Simulation summary

Zr2S3Se in C2/m | HSE06+D3 | calculated smallest direct gap: 1.589 eV
La₂Ru₂Ir₂AsP₃ in C2 | rVV10+SOC | V/N: 19.0 Å3/atom